Computed values

- MgSb2Te2Se2 (space group R-3m), temperature: 600, bands: hse06, carriers: electrons, doping: 19: strained cells' stresses (r²SCAN+rVV10) AMSET input longitudinal modulus 62 GPa
- Mg$_{3}$HgAs$_{16}$ (space group C2, #5), temperature: 300, bands: hse06, carriers: holes, doping: 19: strained cells' stresses (r²SCAN) AMSET input longitudinal modulus 72 GPa
- Mg7Sn2Sb2 (space group R-3m), temperature: 300, bands: hse06, carriers: electrons, doping: 19: strained cells' stresses (r²SCAN+rVV10) AMSET input longitudinal modulus 79 GPa
- Sn$_{3}$TeSe$_{2}$ (space group Pnma, #62), temperature: 600, carriers: electrons, doping: 19: strained cells' stresses (r²SCAN+rVV10) AMSET input longitudinal modulus 50 GPa
- CsPbAs (space group P6$_{3}$mc, #186): strained cells' stresses (r²SCAN+rVV10) AMSET input longitudinal modulus 43 GPa
- PdGeS (space group P2$_{1}$3, #198), temperature: 600, bands: hse06, carriers: holes, doping: 19: strained cells' stresses (r²SCAN+rVV10) AMSET input longitudinal modulus 213 GPa
- HgIn$_{2}$Te$_{4}$ (space group P$\bar{4}$2m, #111), temperature: 600, bands: hse06, carriers: holes, doping: 19: strained cells' stresses (r²SCAN+rVV10) AMSET input longitudinal modulus 51 GPa
- KSrBiTeO$_{6}$ (space group P$\bar{1}$, #2), temperature: 300, bands: hse06, carriers: holes, doping: 19: strained cells' stresses (r²SCAN) AMSET input longitudinal modulus 197 GPa
- Sr$_{2}$GeI$_{2}$ (space group P2$_{1}$/m, #11), temperature: 600, bands: hse06, carriers: electrons, doping: 19: strained cells' stresses (r²SCAN+rVV10) AMSET input longitudinal modulus 48 GPa
- Bi2Te3 (space group P-3m1), temperature: 600, bands: hse06, carriers: holes, doping: 19: strained cells' stresses (r²SCAN+rVV10) AMSET input longitudinal modulus 48 GPa
- Hg$_{3}$ZnS$_{4}$ (space group Pmn2$_{1}$, #31): strained cells' stresses (r²SCAN+rVV10) AMSET input longitudinal modulus 89 GPa
- Sn$_{2}$As$_{3}$P (space group Imm2, #44), temperature: 900, bands: hse06, carriers: holes, doping: 19: strained cells' stresses (r²SCAN+rVV10) AMSET input longitudinal modulus 63 GPa
- Na$_{2}$InAlGe$_{4}$ (space group Cc, #9), temperature: 900, bands: hse06, carriers: electrons, doping: 19: strained cells' stresses (r²SCAN+rVV10) AMSET input longitudinal modulus 96 GPa
- Ca$_{6}$Sn$_{2}$NF (space group Fm$\bar{3}$m, #225): strained cells' stresses (r²SCAN) AMSET input longitudinal modulus 108 GPa
- Sc2TeSe2 (space group Immm): strained cells' stresses (r²SCAN+rVV10) AMSET input longitudinal modulus 91 GPa
- Ag2CdGeS4 (space group P-42m), temperature: 900, bands: hse06, carriers: holes, doping: 19: strained cells' stresses (r²SCAN) AMSET input longitudinal modulus 82 GPa